Computed values

Mg6PdCu in I4/mmm by r2SCAN meta-GGA → Mg–Cu nearest-neighbor distance 2.73 angstrom, Mg–Pd nearest-neighbor distance 2.73 angstrom, Mg–Mg nearest-neighbor distance 2.98 angstrom
Ni3Mn(PO4)4 in Pm by r²SCAN+U → P–O nearest-neighbor distance 1.50 angstrom, Mn–O nearest-neighbor distance 1.86 angstrom, Ni–O nearest-neighbor distance 1.88 angstrom
ScPt6Sn in P4/mmm by r2SCAN meta-GGA → Pt–Pt nearest-neighbor distance 2.81 angstrom, Sc–Pt nearest-neighbor distance 2.81 angstrom, Pt–Sn nearest-neighbor distance 2.83 angstrom
C20H16Cl2N2O4Zn2 in P-1 by r²SCAN+rVV10 → H–C nearest-neighbor distance 1.08 angstrom, C–O nearest-neighbor distance 1.27 angstrom, N–C nearest-neighbor distance 1.34 angstrom, C–C nearest-neighbor distance 1.38 angstrom, Zn–O nearest-neighbor distance 1.96 angstrom, Zn–Cl nearest-neighbor distance 2.21 angstrom
NiCu5Zn2 in Pbam by r2SCAN meta-GGA → Ni–Zn nearest-neighbor distance 2.50 angstrom, Cu–Zn nearest-neighbor distance 2.52 angstrom, Cu–Cu nearest-neighbor distance 2.53 angstrom
Pu2Ti2O5Se2 in I4/mmm by r2SCAN meta-GGA → Ti–O nearest-neighbor distance 1.80 angstrom, Pu–O nearest-neighbor distance 2.45 angstrom, Pu–Se nearest-neighbor distance 2.95 angstrom
LaYGeSe in R3m by r²SCAN+rVV10 → Y–Ge nearest-neighbor distance 2.92 angstrom, Y–Se nearest-neighbor distance 2.99 angstrom, La–Ge nearest-neighbor distance 3.00 angstrom
Sr2Ti2SbAsOF2 in I4mm by r2SCAN meta-GGA → Ti–O nearest-neighbor distance 2.04 angstrom, Sr–F nearest-neighbor distance 2.46 angstrom, Ti–As nearest-neighbor distance 2.70 angstrom, Ti–Sb nearest-neighbor distance 2.88 angstrom